At the r2SCAN+rVV10 level, the reaction [C2H3O2]* + HfCl4 → Cl* + [C2H3O2]HfCl3* at a full inhibitor layer of acetic acid (bound by AcOH + OH* → C2H3O2* + H2O; 5.4 per nm²) on amorphous Al2O3 surface bearing 7.2 OH groups per nm² (1.11 nm² surface unit cell) (remark: one patch of a glass that a learned potential made; the reference layer relaxed to a lower form; the slab has a lower form) shows a Bader charge of the reacting Al atom at the transition state of 2.59 e, a Bader charge of the reacting O atom at the transition state of -1.37 e, a Bader charge of the reacting Hf atom at the transition state of 2.59 e and a Bader charge of the reacting Cl atom at the transition state of -0.81 e.